Computed values

formula, symmetry, functional, remark, alloy formation enthalpy from the Pmmm parent compounds Pb₂Sn₂Se₃Te and Pb₂Sn₂S₃Te [meV atom⁻¹]
Pb₂Sn₂Se₂STe, "Pmmm, #47", DFT (LDA), doubtful: it includes the strain energy of another functional's geometry, 0.365